First-principles data

[transition-state theory on optB88-vdW//r²SCAN+rVV10 (no better than guessing on published processes)] wurtzite CoO(0001) with 5.7 bridging OH per nm² (a model of cobalt's native oxide) versus methylated amorphous SiO2 (a model of SiOCH), with 2.8 Si-CH3 and 1.4 OH per nm², initial uptake of bis(ethylcyclopentadienyl)ruthenium after the inhibitor aniline (100 Pa; a layer with a one-molecule gap in each cell wherever it stays), precursor pressure at the surface 10 Pa (remark: r2SCAN+rVV10 missed its lab check on sticking probabilities; first steps on ideal surfaces, not a film's selectivity; one patch of a glass that a learned potential made; the limits are for a further step that takes 1 s or no time; the slab may have a lower form; this approach missed its lab check on selectivity; this method nearly closes the oxide's gap; uptake on SiOCH is rough; uptake on oxidised Co is rough): lower limit of log10 of the uptake rate on oxidised Co over that on SiOCH (150 °C) = -4.0, upper limit of log10 of the uptake rate on oxidised Co over that on SiOCH (150 °C) = 18.1